Simulation summary

DFT-LDA gives a sheet of ZrTaS2Se2 [Pm] (2 layers) (remark: doubtful) an average DOS within approximately ±0.2 eV of the Fermi level of 0.417 states/eV per atom.
DFT-LDA predicts that trigonal VNbC [#156] has an average DOS within approximately ±0.2 eV of the Fermi level of 0.613 states/eV per atom and a mean carrier speed at the Fermi energy of 2.380 10⁵ m/s.
GGA-PBE gives the (010) facet of orthorhombic NbTa2CN2 [#38] (4.6 Å thick layer) an average DOS within approximately ±0.2 eV of the Fermi level of 1.026 states/eV per atom.
DFT-LDA predicts that a film, in (0001) orientation, of Rh3Si2 (~10 Å thick) has an average DOS within approximately ±0.2 eV of the Fermi level of 0.545 states/eV per atom.
RPBE predicts that a film, in (001) orientation, of InTe (approximately 9 Å thick, with Cd on the outermost In sites) has an average DOS within approximately ±0.2 eV of the Fermi level of 0.379 states/eV per atom.
GGA-PBE predicts that the (11-20) surface of CdCuS2 [P3m1] (7.6 Å film) has an average DOS within approximately ±0.2 eV of the Fermi level of 0.518 states/eV per atom.
GGA-PBEsol gives the (100) facet of monoclinic MoNbAs4 [#12] (4.2 Å thick layer) an average DOS within approximately ±0.2 eV of the Fermi level of 1.017 states/eV per atom.
GGA-PBE gives orthorhombic CuCoSi2 [#31] an average DOS within approximately ±0.2 eV of the Fermi level of 0.395 states/eV per atom.
r2SCAN meta-GGA predicts that orthorhombic W3Nb2 [#69] has an average DOS within approximately ±0.2 eV of the Fermi level of 0.514 states/eV per atom.
DFT-LDA gives monoclinic PtHfSe3Te [#6] an average DOS within approximately ±0.2 eV of the Fermi level of 0.186 states/eV per atom.
LDA+SOC gives hexagonal AuMg3 [#194] an average DOS within approximately ±0.2 eV of the Fermi level of 0.303 states/eV per atom.
GGA-PBEsol gives the (010) facet of orthorhombic ordered Ga0.4Al0.6 [#71] (6.2 Å thick layer) (remark: doubtful: the k-mesh, or the interpolation on it, may be too coarse) an average DOS within approximately ±0.2 eV of the Fermi level of 0.244 states/eV per atom.